Calculated properties

HSE06 run on LaYNb2O8 (space group I-4) (remark: doubtful: the cell and its end members may not have kept one structure) finished: ΔE_mix vs. I41/a LaNbO4 and I41/a YNbO4 = 14.29 meV atom⁻¹